Simulation summary

## Ba5Ga5Sn intermetallic (P-6m2, no. 187), tin-site aluminum (Al(Sn)), 1/4 substitution
r2SCAN results
a-axis lattice constant: 6.009 angstrom
length of lattice vector c: 10.97 angstrom
average distance from the dopant site to its 5 nearest neighbors: 3.518 angstrom
relative change in volume per atom: 0.093 %

## Ag2HgSiS2Se2 (C2)
r2SCAN results
a-axis lattice constant: 13.00 angstrom
b: 5.688 angstrom
length of lattice vector c: 5.725 angstrom

## Cu2B2SSe3 (C2), Ag substituting for Cu, 1 in 8
r2SCAN results
a-axis lattice constant: 10.73 angstrom
b: 5.326 angstrom
length of lattice vector c: 5.217 angstrom
average distance from the dopant site to its 4 nearest neighbors: 2.492 angstrom
relative change in volume per atom: 1.836 %

## scandium indium aluminum nitride (Sc3InAl3N7) (Cm, no. 8), scandium-site lead (Pb(Sc)) (site 3 of 3), 1/9 substitution
r2SCAN results
remark: doubtful: the cells may differ in a second way, such as a distortion that only some of them made, so their differences needn't come from the stated change
a-axis lattice constant: 9.592 angstrom
b: 4.553 angstrom
length of lattice vector c: 6.878 angstrom
average distance from the dopant site to its 6 nearest neighbors: 2.393 angstrom
relative change in volume per atom: 3.246 %

## calcium iridium gallium silicide (Ca2Ir2GaSi) (P4mm, no. 99)
r2SCAN results
a-axis lattice constant: 4.199 angstrom
length of lattice vector c: 6.927 angstrom

## Sr5Ag2In intermetallic (Fmmm, no. 69)
r2SCAN results
a-axis lattice constant: 12.14 angstrom
b: 12.16 angstrom
length of lattice vector c: 15.92 angstrom

## CaY3 intermetallic (P-6m2, no. 187), yttrium-site hafnium (Hf(Y)) (next to 12 Y), 1/27 substitution
r2SCAN results
a-axis lattice constant: 3.672 angstrom
length of lattice vector c: 11.97 angstrom
average distance from the dopant site to its 12 nearest neighbors: 3.513 angstrom
relative change in volume per atom: -1.280 %

## Ba2CaAu intermetallic (P4mm, no. 99)
r2SCAN results
a-axis lattice constant: 3.935 angstrom
length of lattice vector c: 10.73 angstrom

## strontium lanthanum gold germanide (SrLaAuGe) (F-43m, no. 216)
r2SCAN results
a-axis lattice constant: 7.583 angstrom

## Pb7SSe4Te2 (C2/m, no. 12)
r2SCAN results
a-axis lattice constant: 7.656 angstrom
b: 4.419 angstrom
length of lattice vector c: 25.37 angstrom

## lanthanum gold germanide (La2AuGe) (P4/mmm, no. 123), gold-site copper (Cu(Au)), 1/8 substitution
PBEsol results
a-axis lattice constant: 3.625 angstrom
length of lattice vector c: 7.665 angstrom
average distance from the dopant site to its 8 nearest neighbors: 3.188 angstrom
relative change in volume per atom: -0.547 %

## Mg2GeO4 (I41/amd), Ni substituting for Mg, 1 in 8
r2SCAN results
a-axis lattice constant: 5.826 angstrom
length of lattice vector c: 8.236 angstrom
average distance from the dopant site to its 6 nearest neighbors: 2.064 angstrom
relative change in volume per atom: -0.145 %